Calculated properties

P13S63Se24 glass | r²SCAN+rVV10 (remark: a learned potential made the glass) | constant-volume specific heat (harmonic approximation, 100 K) 0.311 J/(g K) | constant-volume specific heat (harmonic approximation, 150 K) 0.394 J/(g K) | constant-volume specific heat (harmonic approximation, 200 K) 0.448 J/(g K) | constant-volume specific heat (harmonic approximation, 250 K) 0.483 J/(g K) | constant-volume specific heat (harmonic approximation, 300 K) 0.506 J/(g K) | constant-volume specific heat (harmonic approximation, 400 K) 0.534 J/(g K)
amorphous Si79B21 oxynitride with 20% N | r²SCAN+rVV10 (remark: a learned potential made the glass; the cells have voids) | constant-volume specific heat (harmonic approximation, 100 K) 0.246 J/(g K) | constant-volume specific heat (harmonic approximation, 150 K) 0.398 J/(g K) | constant-volume specific heat (harmonic approximation, 200 K) 0.531 J/(g K) | constant-volume specific heat (harmonic approximation, 250 K) 0.646 J/(g K) | constant-volume specific heat (harmonic approximation, 300 K) 0.744 J/(g K) | constant-volume specific heat (harmonic approximation, 400 K) 0.898 J/(g K)
amorphous Ti85La10Zr5 oxide | r²SCAN+rVV10 (remark: a learned potential made the glass) | constant-volume specific heat (harmonic approximation, 500 K) 0.720 J/(g K) | constant-volume specific heat (harmonic approximation, 600 K) 0.747 J/(g K)
AlHfSiZrOxNy glass (Al:Hf:Si:Zr = 35:24:24:17, O:N = 91:9) | r²SCAN+rVV10 (remark: a learned potential made the glass) | constant-volume specific heat (harmonic approximation, 100 K) 0.162 J/(g K) | constant-volume specific heat (harmonic approximation, 150 K) 0.258 J/(g K) | constant-volume specific heat (harmonic approximation, 200 K) 0.338 J/(g K) | constant-volume specific heat (harmonic approximation, 250 K) 0.403 J/(g K) | constant-volume specific heat (harmonic approximation, 300 K) 0.453 J/(g K) | constant-volume specific heat (harmonic approximation, 400 K) 0.523 J/(g K)
As30Sb24Se20Te26 glass | r²SCAN+rVV10 (remark: a learned potential made the glass) | constant-volume specific heat (harmonic approximation, 100 K) 0.191 J/(g K) | constant-volume specific heat (harmonic approximation, 150 K) 0.218 J/(g K) | constant-volume specific heat (harmonic approximation, 200 K) 0.230 J/(g K) | constant-volume specific heat (harmonic approximation, 250 K) 0.236 J/(g K) | constant-volume specific heat (harmonic approximation, 300 K) 0.239 J/(g K) | constant-volume specific heat (harmonic approximation, 400 K) 0.243 J/(g K)
Si–N–H glass (64 at.% Si, 9 at.% N and 27 at.% H, ρ = 2.388 g/cm³) | r²SCAN+rVV10 (remark: a learned potential made the glass) | constant-volume specific heat (harmonic approximation, 500 K) 1.01 J/(g K) | constant-volume specific heat (harmonic approximation, 600 K) 1.06 J/(g K)
Zn0.44Ge0.3W0.2In0.06O1.73 glass | r²SCAN+rVV10 (remark: a learned potential made the glass) | constant-volume specific heat (harmonic approximation, 100 K) 0.196 J/(g K) | constant-volume specific heat (harmonic approximation, 150 K) 0.276 J/(g K) | constant-volume specific heat (harmonic approximation, 200 K) 0.336 J/(g K) | constant-volume specific heat (harmonic approximation, 250 K) 0.381 J/(g K) | constant-volume specific heat (harmonic approximation, 300 K) 0.416 J/(g K) | constant-volume specific heat (harmonic approximation, 400 K) 0.463 J/(g K)
Ge8S50Te42 glass | r²SCAN+rVV10 (remark: a learned potential made the glass) | constant-volume specific heat (harmonic approximation, 500 K) 0.321 J/(g K) | constant-volume specific heat (harmonic approximation, 600 K) 0.324 J/(g K)